crystal; space group; case; functional; remark; result
bare, unpassivated (101̄0) GaN; -; "surface Ga atom (bonded to 3 N, and to In of the adsorbate; 0.1 Å above the adsorbate-free surface's top heavy atom) beside reacted InMe3 (split into CH3In (on Ga and N), CH3 (on N) and CH3 (on Ga)), coverage 1.01 per nm²"; PBEsol ΔSCF on r2SCAN+rVV10 geometries; "its lab check passed, but had no case like this; other products may be lower"; core-level Ga 2p3/2 binding-energy shift (relative to the substrate's own line) 0.26 eV
bare Ru(0001); -; "surface Ru atom (bonded to 9 Ru, and to 2 C and Ru of the adsorbate; 0.2 Å above the adsorbate-free surface's top heavy atom) beside reacted tricarbonyl(2,3-dimethylbutadiene)ruthenium (split into C8H10O2Ru (on Ru) and CO (on Ru)), coverage 0.99 per nm²"; RPBE ΔSCF on r2SCAN+rVV10 geometries; "its lab check passed, but had no case like this; other products may be lower"; "core-level Ru 3d5/2 binding energy (from the Fermi level, calibrated to one measured line) 279.83 eV; core-level Ru 3d5/2 binding-energy shift (relative to the substrate's own line) -0.17 eV"
*CH₂C(CH)O → *CH₂CCH + *O on NiSi₂(111) (Si-terminated); -; -; harmonic transition-state theory on r2SCAN+rVV10//rev-vdW-DF2; the same calculation in rev-vdW-DF2 missed its lab check on barriers; "log10 of the forward rate constant in s⁻¹ (200 °C) 1.1; log10 of the forward rate constant in s⁻¹ (300 °C) 3.3; log10 of the forward rate constant in s⁻¹ (400 °C) 4.9; log10 of the backward rate constant in s⁻¹ (300 °C, per site at unit coverages) 6.7"
W; Im3̄m; vacancy-trapped carbon, C next to 5 W, including the vacancy's formation, C taken from diamond; RPBE on rescaled r2SCAN geometries; not checked against measurements; solution energy (without zero-point energy) 3.11 eV
alpha-Al₂O₃; -; C substitutional on Al, charge 0, spin 1/2, about C3 symmetry, nucleus: O with 4 Al at 1.85 to 2.00 Å, 3.86 Å from the atom with the most spin, mean of 3 alike; PBEsol on HSE06 geometries; -; "isotropic ¹⁷O hyperfine coupling a -8.73 MHz; axial ¹⁷O hyperfine coupling b (A∥ = a + 2b) -0.86 MHz; quadrupole coupling eQVzz/h of ¹⁷O 2.48 MHz; net spin on the atom (in its Voronoi cell) 0.006 electrons"
wurtzite AlN with Ca on 8.33% of the cation sites and Zr on 8.33% of the cation sites; -; (0001) film at 0% biaxial strain, one quasi-random Al40Ca4Zr4N48 cell; PBEsol; not checked against measurements; "static permittivity perpendicular to c (at fixed strain) 9.57; static permittivity along c (at fixed strain) 12.11"
GaP; -; interstitial Mg; DD-RSH-CAM; -; "distance from the Mg atom to its nearest neighbour, P (charge +2) 2.41 Å; distance from the Mg atom to its nearest neighbour, P (charge 0) 2.39 Å"
amorphous In-Ga-Zn oxide (In:Ga:Zn = 2:1:1); -; "O atom (bonded to 2 Ga and 1 Zn; 2.90 Å from the defect) at an O vacancy (charge 0; the missing O was bonded to 2 In and 2 Zn; nearest metals Zn at 1.6 Å, Zn at 1.9 Å, In at 2.1 Å, In at 2.5 Å and Ga at 3.4 Å)"; r2SCAN; "not checked against measurements; a learned potential made the glass; with the core hole its sign may differ"; "initial-state O 1s binding-energy shift (relative to its element's mean in the defect-free film) 0.11 eV; initial-state O 1s binding-energy shift (relative to the same atom without the defect) 0.04 eV"
gaseous tetramethoxotin (Sn(OMe)4); -; Sn atom (bonded to 4 O), isolated molecule; PBEsol ΔSCF on r2SCAN+rVV10 geometries; -; core-level Sn 3d5/2 binding-energy shift (relative to Sn bonded to 4 C in gaseous SnMe4) 1.47 eV
amorphous Ta₂O₅ surface bearing 4.7 OH groups per nm²; -; "reaction [C2H5O]* + Ru(tmm)(CO)3 → [C2H5O]Ru(tmm)(CO)2* + CO (Ru(tmm)(CO)3 = tricarbonyl(trimethylenemethane)ruthenium) at a full inhibitor layer of ethanol (bound by EtOH + OH* → C2H5O* + H2O; 4.7 per nm²), 1.27 nm² cell, gas at 10 Pa"; transition-state theory on ωB97M-V//r2SCAN+rVV10; "not checked against measurements; from a constrained structure, not a true saddle; one patch of a glass that a learned potential made; the slab has a lower form; the true top may be higher; with estimated vibrations"; "Arrhenius activation energy of the reaction from the adsorbed state (250 °C) 2.06 eV; log10 of the rate constant of the reaction from the adsorbed state in s⁻¹ (250 °C) -7.1; log10 of the reaction probability per collision (250 °C) -20.2"
amorphous SiO2 with 4.1 OH per nm²; -; "TiCl4 adsorbed on a full inhibitor layer of acetic acid (bound by AcOH + OH* → C2H3O2* + H2O; 3.4 per nm²), less one molecule per cell,, 1.45 nm² cell"; transition-state theory on HSE06-D3(BJ)//r2SCAN+rVV10; "not checked against measurements; one patch of a glass that a learned potential made; the slab has a lower form; with estimated vibrations"; "Arrhenius activation energy of molecular desorption (250 °C) 0.86 eV; log10 of the rate constant of molecular desorption in s⁻¹ (150 °C) 6.7; log10 of the rate constant of molecular desorption in s⁻¹ (250 °C) 8.7; log10 of the rate constant of molecular desorption in s⁻¹ (350 °C) 10.0"
gas-phase dissociation Ta(NtBu)H3⁻ → Ta(NtBu)H2 + H⁻; -; -; ωB97M-V//ωB97X-D3(BJ); not checked against measurements; dissociation energy at 0 K 3.47 eV